DFT results

crystal  space group  theory  result
MgMnRhCu  I-4m2  r2SCAN meta-GGA  bare plasma frequency ω_pl 3.43 eV; root-mean-square Fermi velocity 5.00 ×10⁵ m/s; product of resistivity and mean free path 21.9 ×10⁻¹⁶ Ω m²; ω_p,min 3.25 eV; largest principal value of ω_p 3.52 eV; product of resistivity and electron mean free path along the most favourable axis 21.1 ×10⁻¹⁶ Ω m²
GaO12P4Rb  C2/m  r2SCAN meta-GGA  energy separation between the two highest valence bands 0.00 eV